Al2InSb3 (No. 156), under 1.5 GPa pressure by MACE-MPA-0+D3(BJ) (machine-learned potential) -> volume 29.9 Å3/atom
ordered Mg0.5Hg0.5F2 (No. 65) by CHGNet 0.3.0 (machine-learned potential) -> volume 14.5 Å3/atom
InAu3Pd (No. 156) by rev-vdW-DF2 -> average DOS within approximately ±0.2 eV of the Fermi level 0.364 states/eV per atom
ordered In0.4Al0.6As (No. 160) by PBE -> formation enthalpy -0.38 eV per atom
CdCu6Cl8 (No. 225) by PBE -> crystal density 4.647 g/cm3, mean nearest-neighbour distance 2.591 angstrom, a-axis lattice constant 10.36 angstrom, average distance from the Cu site to its 6 nearest neighbors 2.589 angstrom
cinnabar-type cadmium telluride, constrained to the HgTe lattice by PBEsol -> mean nearest-neighbour distance 2.800 angstrom, average distance from the Cd site to its 4 nearest neighbors 2.832 angstrom
BiSbSe2Te (No. 160) by PBE+D3(BJ) -> volume 28.8 Å3/atom
ordered In0.25Ga0.75S (No. 156), biaxially strained by -1% in the (0001) plane by rev-vdW-DF2 -> me* 0.18 m₀
ZrTiSe2S2 (P3m1), +0.5% biaxial strain in the (0001) plane by PBE+D3(BJ) -> average DOS within approximately ±0.4 eV of the Fermi level 0.237 states/eV per atom, energy relative to the unstrained structure 0.374 meV/atom, average in-plane stress (σxx + σyy)/2 (tensile > 0) 0.642 GPa
NbTaVC3 (No. 156) by PBEsol -> product of resistivity and electron mean free path along the c direction 9.747 10⁻¹⁶ Ω m²
In2Al5P7 (I-4m2) by PBEsol -> me* 0.36 m₀
epsilon-Cu3Sn (Pmmn), +2.4% biaxial strain in the (001) plane by PBEsol -> longest Sn–X distance (X = first-shell neighbor) 2.791 angstrom, lattice strain perpendicular to the (001) planes -3.184 %